GaCaSrSbO₆ (I-4) / GGA-PBEsol (remark: doubtful: the cell and its end members may not have kept one structure) / excess enthalpy over a mechanical mixture of I4/m Sr₂GaSbO₆ and I4/m Ca₂GaSbO₆ 2.956 meV per atom